Simulation summary

Q: What does DFT-PBEsol give for the point defect Ag(Cu) in Sn2Cu3Ni3 in P-6m2, No. 187 (11.1% Ag)?
A: The length of lattice vector a is 5.362 angstrom, the c is 4.253 angstrom, the average distance from the dopant site to its 12 nearest neighbors is 2.701 angstrom and the relative change in volume per atom is 1.865 %.

Q: What does DFT-PBEsol give for NdB6 in Pm-3m?
A: The length of lattice vector a is 4.112 angstrom, the ρ_calc is 4.994 g/cc, the average nearest-neighbour interatomic distance is 1.839 angstrom and the shortest interatomic distance is 1.642 angstrom.
In the lab, it shows a = 4.128 Å (cubic) and a density of 4.948 g/cm³.

Task: estimate the DFT-PBEsol result for ordered Ga0.75Al0.25As in Amm2, No. 38.
Answer: length of lattice vector a 4.027 angstrom, b 8.047 angstrom and c 11.36 angstrom

Task: estimate the DFT-PBEsol result for zircon (ZrSiO4).
Answer: length of lattice vector a 6.618 angstrom, c 5.986 angstrom, ρ_calc 4.644 g/cc, average nearest-neighbour interatomic distance 1.715 angstrom and average nearest-neighbor distance around Si (CN = 4) 1.633 angstrom
Measurements on ZrSiO4 (I41/amd) find a = 6.604, c = 5.979 Å (zircon, powder, synthetic, undoped, X-ray diffraction) and a density of 4500 kg/m³ (zircon).

Q: What does DFT-PBE give for Ag substituting for Pd in FePd in R-3m (12.5% Ag)?
A: The length of lattice vector a is 2.723 angstrom, the c is 13.14 angstrom, the average distance from the dopant site to its 12 nearest neighbors is 2.722 angstrom and the relative change in volume per atom is 0.972 %.

Q: What does DFT-r2SCAN give for NbTaTiC3 in I4mm, No. 107?
A: The length of lattice vector a is 3.137 angstrom, the c is 13.28 angstrom, the ρ_calc is 9.087 g/cc, the average nearest-neighbour interatomic distance is 2.178 angstrom and the average nearest-neighbor distance around Nb (CN = 6) is 2.223 angstrom.

Q: What does DFT-PBEsol give for SnSi5Ge6 in Pmm2?
A: The length of lattice vector a is 3.989 angstrom, the b is 11.99 angstrom and the c is 5.632 angstrom.

Q: What does PBE+D3(BJ) give for the point defect I(Se) (site 1 of 4) in MoTiS2Se2 in P3m1, No. 156 (1 in 12)?
A: The length of lattice vector a is 3.292 angstrom, the c is 24.66 angstrom, the average distance from the dopant site to its 3 nearest neighbors is 2.769 angstrom and the relative change in volume per atom is 1.145 %.

Task: estimate the rev-vdW-DF2 result for O substituting for Cl (3-fold site) in cotunnite-type SnCl2 in Pnma (1 in 16).
Answer: length of lattice vector a 7.936 angstrom, b 4.367 angstrom, c 9.220 angstrom, average distance from the dopant site to its 3 nearest neighbors 2.168 angstrom and relative change in volume per atom 1.290 %

Task: estimate the DFT-PBEsol result for mercuric telluride (HgTe) in F-43m, No. 216.
Answer: length of lattice vector a 6.510 angstrom, ρ_calc 7.900 g/cc, average nearest-neighbour interatomic distance 2.819 angstrom and average nearest-neighbor distance around Hg (CN = 4) 2.819 angstrom
As measured, HgTe (F-43m) has a = 6.46 Å (sphalerite, 298 K) and a density of 8.21 g/cm³ (zincblende).

Q: What does DFT-PBE give for B11 CuTi?
A: The length of lattice vector a is 3.123 angstrom and the c is 5.926 angstrom.
In the lab, it shows a = 3.12, c = 5.9 Å (γ, B11).

Task: estimate the PBE+D3(BJ) result for Al4Se3S in P3m1.
Answer: length of lattice vector a 3.690 angstrom and c 16.11 angstrom

Q: What does DFT-PBE give for the point defect F(O) (next to 2 Ge) in GeSiN2O in Cm, No. 8 (1 in 6)?
A: The length of lattice vector a is 5.694 angstrom, the b is 9.315 angstrom, the c is 5.059 angstrom, the average distance from the dopant site to its 2 nearest neighbors is 1.992 angstrom and the relative change in volume per atom is 1.595 %.

Q: What does DFT-PBEsol give for Ga2AlN2As in P3m1?
A: The length of lattice vector a is 3.349 angstrom and the c is 8.733 angstrom.

Task: estimate the DFT-PBEsol result for the point defect Ga(Al) (next to 1 As and 3 P) in ordered AlP0.5As0.5 in R3m, No. 160 (1 in 14).
Answer: length of lattice vector a 3.940 angstrom, c 19.31 angstrom, average distance from the dopant site to its 4 nearest neighbors 2.407 angstrom and relative change in volume per atom -0.094 %

Q: What does DFT-PBE give for GaAlP2 in R3m?
A: The length of lattice vector a is 3.897 angstrom, the c is 19.04 angstrom, the ρ_calc is 3.156 g/cc, the average nearest-neighbour interatomic distance is 2.382 angstrom and the average nearest-neighbor distance around Ga (CN = 4) is 2.388 angstrom.

Task: estimate the DFT-PBEsol result for the point defect Y(La) in rhombohedral LAO (1 in 8).
Answer: length of lattice vector a 5.345 angstrom, c 13.00 angstrom, average distance from the dopant site to its 12 nearest neighbors 2.636 angstrom and relative change in volume per atom -0.706 %

Task: estimate the DFT-r2SCAN result for ZnMg6O7 in C2/m, No. 12.
Answer: length of lattice vector a 9.865 angstrom, b 2.976 angstrom and c 8.922 angstrom

Q: What does DFT-PBE give for Al5GaP2As4 in Cm, No. 8?
A: The length of lattice vector a is 6.927 angstrom, the b is 12.00 angstrom and the c is 6.929 angstrom.

Task: estimate the DFT-r2SCAN result for vanadium at the Ti position (site 3 of 3) in Al9Nb3Ti4 in P4/mmm, No. 123 (1 in 8).
Answer: length of lattice vector a 5.604 angstrom, c 8.177 angstrom, average distance from the dopant site to its 12 nearest neighbors 2.799 angstrom and relative change in volume per atom -0.778 %

Task: estimate the DFT-PBE result for Ca2F3Cl in R3m, No. 160.
Answer: length of lattice vector a 3.895 angstrom, c 23.81 angstrom, ρ_calc 2.749 g/cc, average nearest-neighbour interatomic distance 2.380 angstrom and shortest interatomic distance 2.256 angstrom

Task: estimate the DFT-PBEsol result for the point defect Sb(Si) in ordered PtGe0.5Si0.5 in Pmc21, No. 26 (under +1% of biaxial strain in the (001) plane (on the ordered crystal's own axes), 12.5% Sb).
Answer: length of lattice vector a 3.688 angstrom, b 6.091 angstrom, c 5.700 angstrom, average distance from the dopant site to its 8 nearest neighbors 2.801 angstrom and relative change in volume per atom 1.623 %

Q: What does PBE+D3(BJ) give for HfReS2Se2 in P-6m2?
A: The length of lattice vector a is 3.424 angstrom and the c is 12.15 angstrom.

Q: What does DFT-PBEsol give for Rb substituting for Sr in BaSrSbVO6 in F-43m (1 in 4)?
A: The length of lattice vector a is 7.992 angstrom, the average distance from the dopant site to its 12 nearest neighbors is 2.931 angstrom and the relative change in volume per atom is -0.291 %.